Task: estimate the ωB97X-D3(BJ) result for gaseous Fe(CO)4(N2) (name: tetracarbonyl(dinitrogen)iron).
Answer: zero-point vibrational energy (ZPVE) 1.163 eV